DFT results

r2SCAN meta-GGA predicts that an O atom (bonded to 1 In, 2 Ga and 1 Zn; 2.68 Å from the defect) at interstitial H (charge -1; as a hydroxyl; nearest metals Ga at 2.7 Å, Zn at 2.7 Å, In at 2.9 Å, In at 2.9 Å and In at 3.1 Å) in amorphous In-Ga-Zn oxide (In:Ga:Zn = 2:2:1) (remark: not checked against measurements; a learned potential made the glass; metals trap two of the electrons, and in HSE06 such forms are almost never as stable as charge +1; without the cell's charged background, about 0.2 eV higher per unit of positive charge; with the core hole its sign may differ) has an O 1s binding energy shift without final-state effects, relative to the O average in the defect-free film of 0.40 eV and an initial-state oxygen 1s core-electron binding energy minus that of the same atom without the defect of 0.24 eV. DFT-LDA gives tetragonal (P42/nmc) HfO2 with La on 12.5% of the cation sites, Ti on 6.25% of the cation sites and compensating vacancies on 3.12% of the O sites (stress-free, one quasi-random Hf26La4Ti2O62 cell) (remark: the same calculation in r2SCAN+rVV10 missed its lab check; the tetragonal cell is distorted, and is tetragonal only on average) a mean static dielectric constant at fixed strain of 28.8, a lowest eigenvalue of the clamped static dielectric tensor of 24.3, a second-largest principal static permittivity at constant strain of 26.0 and a largest principal low-frequency dielectric constant, clamped (fixed strain) of 36.3. r2SCAN+rVV10 predicts that a shorted capacitor of polar (Pca21) Hf0.5Zr0.5O2 (111) between Rh(111) electrodes (6 cation planes thick, ordered alloy, fcc Rh strained to fit the film, abrupt single-domain model, polarization counted from cubic fluorite, polarized from bottom to top, with one O vacancy just under cation plane 2 from the bottom (by its place in the cubic fluorite), on a site that is fourfold in the bulk, one per 45 Å², neutral cell) (remark: not checked against measurements; the defect is spread over several sites) has a relaxed vacancy–Zr nearest-neighbor distance of 2.33 Å, a relaxed vacancy–O nearest-neighbor distance of 1.85 Å and a relaxed vacancy–Hf nearest-neighbor distance of 2.11 Å. ωB97M-V//ωB97X-D3(BJ) predicts that gaseous TaClBr2 (name: dibromochlorotantalum) has a contribution of tantalum 5d atomic orbitals to the molecular orbital holding the excess electron in the relaxed anion of 83 %, a contribution of chlorine 3p atomic orbitals to the molecular orbital holding the excess electron in the relaxed anion of 8 %, a contribution of bromine 4p atomic orbitals to the molecular orbital holding the excess electron in the relaxed anion of 4 %, a portion of the geometry-optimised anion's extra-electron orbital falling outside the shells occupied in the free atoms of 5 % and an excess-electron orbital RMS radius (optimised anion) of 1.6 Å. r2SCAN meta-GGA gives Y2Ni2In (P4/mbm) a lattice parameter a of 7.368 Å and a length of lattice vector c of 3.665 Å. RPBE//rev-vdW-DF2 predicts that the Langmuir–Hinshelwood step acac(a) + N2H4(a) → Hacac(a) + NH2NH(a) over Mo(321) (Hacac: acetylacetone (enol), acac: acetylacetonate) (remark: not checked against measurements) has a reaction energy for separately adsorbed reactants and products of -0.02 eV. harmonic transition-state theory on r2SCAN+rVV10//rev-vdW-DF2 predicts that SiBr2Cl* → SiBrCl* + Br* on the Si-terminated tetragonal MoSi2(112) surface (remark: the same calculation in rev-vdW-DF2 missed its lab check on barriers) has a log10(k_f/s⁻¹) at 200 °C of 10.6, a log10(k_f/s⁻¹) at 300 °C of 10.9, a log10(k_f/s⁻¹) at 400 °C of 11.1 and a 300 °C reverse rate constant per site at unit coverages, log10(k/s⁻¹) of 7.0. PBEsol on rescaled r2SCAN geometries gives interstitial H in Al3Sc (Pm-3m) (another low site, H next to 6 Al, 2.04 Å from the nearest ideal Al site) (remark: not checked against measurements) an energy above the r2SCAN ground-state configuration (H coordinated by 2 Al and 2 Sc, ZPE not included) of 0.30 eV. DD-r2SCAN predicts that Ni replacing Hf (Ni_Hf) in baddeleyite-type hafnium oxide (net spin 1 μB at charge +1 and 2 μB at charge 0) (remark: the same atoms are lower as another defect; the spin is unsure) has a total mass-weighted distortion ΔQ (+1/0) of 2.20 amu^½ Å and a peak atomic displacement for the +1/0 charge-state pair of 0.25 Å. r2SCAN meta-GGA gives B bound to the Ti vacancy in TiN (titanium nitride) (Fm-3m) (B next to 3 N) (remark: rough, from a coarse k-mesh) a relaxation volume of -0.4 Å³. PBE0-D3(BJ)//ωB97X-D3(BJ) predicts that the gas-phase abstraction Mo(N(CH3)2)4 + H → Mo(CH3NCH2)(N(CH3)2)3 + H2 (remark: the same calculation in ωB97M-V missed its lab check on activation energies; part of the path wasn't followed, so the barrier may be higher) has a ΔH‡ (298 K, doublet path, vs. separated reactants) of -66.7 kJ/mol. harmonic transition-state theory on optB88-vdW//rev-vdW-DF2 gives the reaction Ru(tmm)* → Ru(CH2C(CH)CH2)* + H* on Ru(10-15) (tmm: trimethylenemethane) (remark: the same calculation in rev-vdW-DF2 missed its lab check on barriers) a log10(k_f/s⁻¹) at 200 °C of 6.0, a log10(k_f/s⁻¹) at 300 °C of 7.2, a log10(k_f/s⁻¹) at 400 °C of 8.0 and a 300 °C reverse rate constant per site at unit coverages, log10(k/s⁻¹) of 5.8. ωB97X-D3(BJ) gives gaseous IrO2H⁻ (doublet, anion of: hydridodioxoiridium) a vibrational wavenumber in the harmonic approximation (mode 1 out of 6, lowest first) of 64 cm⁻¹, a vibrational wavenumber in the harmonic approximation (mode 2 out of 6, lowest first) of 239 cm⁻¹, a vibrational wavenumber in the harmonic approximation (mode 3 out of 6, lowest first) of 740 cm⁻¹, a vibrational wavenumber in the harmonic approximation (mode 4 out of 6, lowest first) of 907 cm⁻¹, a vibrational wavenumber in the harmonic approximation (mode 5 out of 6, lowest first) of 977 cm⁻¹ and a vibrational wavenumber in the harmonic approximation (mode 6 out of 6, lowest first) of 2205 cm⁻¹. ωB97M-V//PBE0-D3(BJ) gives the gas-phase reaction SiMe3(OEt) → SiHMe3 + MeCHO (remark: not checked against measurements) a one-step enthalpic barrier at 298 K of 298.0 kJ/mol, a Gibbs activation energy of the one-step reaction at 298 K and 1 bar of 301 kJ/mol, a Gibbs activation energy of the one-step reaction at 500 K and 1 bar of 301 kJ/mol and a Gibbs activation energy of the one-step reaction at 700 K and 1 bar of 302 kJ/mol. ωB97M-V//ωB97X-D3(BJ) predicts that the gas-phase dissociative electron attachment e⁻ + TeMeCl → TeMe + Cl⁻ (remark: not checked against measurements) has a thermodynamic energy threshold E_thr at 0 K of -0.98 eV. LC-ωPBE-D3(BJ)/SMD//B3LYP-D4 predicts that Ge–Si bond cleavage in Ge(SiH3)2(OH)-SiH3 (a cluster model of SiGe) by OH⁻ in aqueous solution (3 further explicit waters, etchant at 1 mol/L, direct path with no adduct) (remark: this method missed its lab check; no saddle was found, so a constrained structure stands in for it) has a G(TS1) − G(separated reactants) at 25 °C (forming Ge–O and breaking Ge–Si with H transfer) of 105.9 kJ/mol.